Within PET-OMat-S (machine-learned potential), a neutral Co vacancy in Ru2CoNiAl4 (space group R-3m) (32-atom cell, from the pure elements) is found to have a formation energy of 1.76 eV. Within PBE, Va_Mo[0] (site 3 of 3) in ordered W0.25Mo0.75S2 (space group Pmm2) (24-atom simulation cell, with respect to the elemental phases) (remark: doubtful: it includes the strain energy of another functional's geometry) is found to have a formation energy of 6.61 eV. Va_Al[0] (site 1 of 2) in aluminum tantalum niobium oxide (Al2TaNbO8) (space group Cm) (36-atom simulation cell, with respect to the elemental phases) was studied in LDA (remark: doubtful: it includes the strain energy of another functional's geometry), where its formation energy equals 13.64 eV. Within r²SCAN+D3(BJ)-ATM, a neutral Mg-on-Ti antisite in a sheet of MgTiO3 (30-atom cell, from the pure elements) (remark: doubtful: it includes the strain energy of another functional's geometry) is found to have a formation energy of 7.11 eV. Within PBEsol, Va_Pt[0] in titanium platinum nickel silicide (Ti2PtNiSi2) (space group Pmn2_1) (24-atom simulation cell, with respect to the elemental phases) is found to have a formation energy of 3.00 eV. Within PBEsol, a neutral Se vacancy in a sheet of HfSSe (36-atom cell, from the pure elements) (remark: doubtful: it includes the strain energy of another functional's geometry) is found to have a formation energy of 2.85 eV. B_i[0] in α-titanium (space group P6_3/mmc) (36-atom simulation cell, with respect to the elemental phases) was studied in r²SCAN+rVV10 (remark: doubtful: it includes the strain energy of another functional's geometry), where its formation energy equals -0.44 eV. Within r²SCAN+rVV10, Va_Pd[0] in platinum palladium telluride (PtPdTe4) (space group P2_1/c) (24-atom simulation cell, with respect to the elemental phases) (remark: doubtful) is found to have a formation energy of 0.81 eV. Va_N[0] (next to 6 Sc) in ordered Sc0.75Al0.25N (space group R-3m) (32-atom simulation cell, with respect to the elemental phases) was studied in MACE-MPA-0 (machine-learned potential), where its formation energy equals 3.72 eV. A neutral Se-on-Mo antisite in TaMoSe4 (space group P-6m2) (24-atom cell, from the pure elements) was studied in PET-OMAD-S (machine-learned potential) (remark: doubtful: it includes the strain energy of another functional's geometry), where its formation energy equals 4.25 eV. A neutral Si-on-Ti antisite in TiSi (space group Cmmm) (32-atom cell, Ti-rich) was studied in PBEsol, where its formation energy equals 2.45 eV. Si_Ge[0] in CGeSi4 (space group Imm2) (30-atom simulation cell, with respect to the elemental phases) was studied in PBEsol, where its formation energy equals -0.41 eV. Zn_Sb[0] (site 3 of 4) in iron zinc mercury antimonide (Fe2ZnHgSb4) (space group P-3m1) (48-atom simulation cell, with respect to the elemental phases) was studied in BLYP (remark: doubtful: it includes the strain energy of another functional's geometry), where its formation energy equals -0.39 eV. Within MACE-MPA-0+D3(BJ) (machine-learned potential), Li_i[0] in ferroelectric lithium tantalate (40-atom simulation cell, with respect to the elemental phases) is found to have a formation energy of -0.72 eV. Va_S[0] in a sheet of ordered GaSe0.5S0.5 (32-atom simulation cell, with respect to the elemental phases) was studied in PBE+D3 (remark: doubtful: it includes the strain energy of another functional's geometry), where its formation energy equals 2.88 eV. Within LDA, a neutral Sc-on-In antisite in ScInN2 (space group R-3m) (28-atom cell, from the pure elements) (remark: doubtful: it includes the strain energy of another functional's geometry) is found to have a formation energy of -4.52 eV. Va_Na[0] (site 1 of 2) in sodium titanium chloride (Na2Ti3Cl8) (space group R3m) (26-atom simulation cell, with respect to the elemental phases) was studied in r2SCAN, where its formation energy equals 1.52 eV. Within SevenNet-l3i5 (machine-learned potential), Va_As[0] in chalcopyrite magnesium silicon arsenide (32-atom simulation cell, with respect to the elemental phases) is found to have a formation energy of 2.18 eV. Va_O[0] (6-fold site) in hexagonal lanthanum oxide (30-site supercell, μ_La at the La-rich limit) was studied in PBEsol, where its formation energy equals 0.56 eV. N_i[0] in germanium nitride (space group P31c) (28-site supercell, μ_Ge at the Ge-rich limit) was studied in PBE, where its formation energy equals 4.15 eV. Within LDA, a neutral O vacancy (site 4 of 4) in Mg4CdCuO6 (space group P2/m) (24-atom cell, from the pure elements) is found to have a formation energy of 5.27 eV. Within PET-OMAD-S (machine-learned potential), a neutral W vacancy (next to 2 Ge and 8 Si) in W3Ge2Si4 (space group Fmm2) (27-atom cell, from the pure elements) is found to have a formation energy of 3.17 eV. Within PBEsol, a neutral Ti vacancy in TiZnGa2 (space group P4/mmm) (32-atom cell, from the pure elements) (remark: doubtful: it includes the strain energy of another functional's geometry) is found to have a formation energy of 2.08 eV. Va_Ga[0] (site 1 of 2) in scandium indium gallium nitride (Sc3InGa2N6) (space group P3m1) (48-atom simulation cell, with respect to the elemental phases) was studied in PBEsol (remark: doubtful), where its formation energy equals 5.65 eV.